formula  symmetry  system  method  remark  result
Sr2HfZrO6  I4/m  -  MS-B86bl  doubtful  hole effective mass mh* harmonically averaged over directions 2.187 m_0
LaAlTa2O8  P2  -  r²SCAN  doubtful  hole effective mass mh* harmonically averaged over directions 2.456 m_0
Rb₄Cs₄TeSe₃  I4mm  -  PBEsol  doubtful  hole effective mass mh* harmonically averaged over directions 2.195 m_0
GaInLi₂S₄  I4̄  -  HSEsol  -  hole effective mass mh* harmonically averaged over directions 0.656 m_0
AgCuC₈N₆  Cm  -  r2SCAN+D3(BJ)  doubtful: it relaxed to a cell whose proportions differ from the given one's by over 8%  hole effective mass mh* harmonically averaged over directions 2.162 m_0; energy relative to the composition-weighted average of AgC₄N₃ and CuC₄N₃ in their Ima2 forms -0.194 meV/atom
CaGa2P2O7  R32  -  r²SCAN  -  hole effective mass mh* harmonically averaged over directions 1.854 m_0
AuAgRb₂H₆  I4/mmm  -  r²SCAN  -  hole effective mass mh* harmonically averaged over directions 0.404 m_0
Al₂Ga₂PSb₃  Pmm2  -  HSE06  doubtful  hole effective mass mh* harmonically averaged over directions 0.305 m_0
Pt₂RbSe₂S  C2/m  -  HSE06  -  hole effective mass mh* harmonically averaged over directions 0.867 m_0; energy relative to the composition-weighted average of RbPt₂Se₃ and RbPt₂S₃ in their R3̄m forms 2.956 meV/atom
Cs3Ag3AsP  R3m  -  r²SCAN  -  hole effective mass mh* harmonically averaged over directions 1.073 m_0; G_VRH 7.93 GPa; E_VRH 21.25 GPa; energy relative to the composition-weighted average of Cs₃Ag₃P₂ and Cs₃Ag₃As₂ in their R3̄m forms 0.564 meV/atom; Poisson's ratio (Voigt–Reuss–Hill average) 0.340; polycrystalline P-wave velocity 2.492 km s⁻¹
AuAgBa₄O₄F₂  C2/m  -  mBJ  -  hole effective mass mh* harmonically averaged over directions 2.788 m_0
LaSeO  Cmce  -  r²SCAN  doubtful  hole effective mass mh* harmonically averaged over directions 0.562 m_0
SnCu₂Cl₆  R3  two-dimensional crystal, 4-layer-thick film  rVV10  doubtful: the gap is so narrow that the bands may be inverted  hole effective mass mh* harmonically averaged over directions 1.565 m_0
Zn3Sb2O6  P21/c  -  r²SCAN  doubtful  hole effective mass mh* harmonically averaged over directions 2.921 m_0
Ge₂STe  Pmc2₁  two-dimensional crystal, 2-layer-thick film  rVV10  -  hole effective mass mh* harmonically averaged over directions 0.433 m_0
Au₄KRbCs₆P₄  Cm  -  LAK  -  hole effective mass mh* harmonically averaged over directions 1.131 m_0
Mg2HgZnS4  I-42m  -  WC  -  hole effective mass mh* harmonically averaged over directions 0.440 m_0; G_VRH 19.34 GPa; E_VRH 52.71 GPa; elastic stiffness coefficient c11 81.52 GPa; elastic stiffness coefficient c12 58.68 GPa; elastic stiffness coefficient c13 55.74 GPa
PbSr₇O₈  Fm3̄m  -  rev-vdW-DF2  -  hole effective mass mh* harmonically averaged over directions 0.869 m_0
Ag₃Rb₂KO₆  P2/m  -  vdW-DF-C09  doubtful  hole effective mass mh* harmonically averaged over directions 1.617 m_0
Ga₂TeSe  P6₃mc  two-dimensional crystal, 3-layer-thick film  r2SCAN+D3(BJ)  -  hole effective mass mh* harmonically averaged over directions 2.252 m_0
La₂InScSe₆  Pm  -  r²SCAN  -  hole effective mass mh* harmonically averaged over directions 0.521 m_0
CuSc₅Se₂S₆  R3m  -  r²SCAN  -  hole effective mass mh* harmonically averaged over directions 1.089 m_0; energy relative to the composition-weighted average of Sc₅CuS₈ and Sc₅CuSe₈ in their F4̄3m forms 3.962 meV/atom
K₂CsAsO₄  I4̄2m  -  r2SCAN+D3(BJ)  doubtful  hole effective mass mh* harmonically averaged over directions 3.455 m_0
InKCs₂Br₄  I4/mmm  -  PBEsol  -  hole effective mass mh* harmonically averaged over directions 0.562 m_0; G_VRH 6.09 GPa; E_VRH 16.05 GPa; elastic stiffness coefficient c11 34.96 GPa; elastic stiffness coefficient c12 4.95 GPa; elastic stiffness coefficient c13 4.81 GPa
Cd₂Ag₄SiGeS₈  Pm  -  r²SCAN  -  hole effective mass mh* harmonically averaged over directions 0.999 m_0; median of the optical transition energies 6.005 eV; energy relative to the composition-weighted average of Ag₂CdSiS₄ and Ag₂CdGeS₄ in their Pmn21 forms 0.424 meV/atom
Cu₆Cs₂S₂TeSe  Cm  -  PBEsol  -  hole effective mass mh* harmonically averaged over directions 0.554 m_0; energy relative to the composition-weighted average of CsCu₃SSe and CsCu₃STe in their P3m1 forms 2.416 meV/atom
HgCaO₂  P6₃/mmc  -  LDA  -  hole effective mass mh* harmonically averaged over directions 1.149 m_0
InAlSc₄N₆  Cmmm  -  HSE06  doubtful: two programs disagree under PBEsol  hole effective mass mh* harmonically averaged over directions 0.470 m_0
ZrMgSe₂  P6₃/mmc  -  HSE06  doubtful  hole effective mass mh* harmonically averaged over directions 0.338 m_0
Mo4Se3Te5  Cm  -  r2SCAN+rVV10  -  hole effective mass mh* harmonically averaged over directions 1.529 m_0
KCsS  Pnma  -  PBEsol  -  hole effective mass mh* harmonically averaged over directions 1.550 m_0; median of the optical transition energies 5.693 eV
Ga₂SiTe  I4̄2d  -  MS-PBEl  -  hole effective mass mh* harmonically averaged over directions 0.154 m_0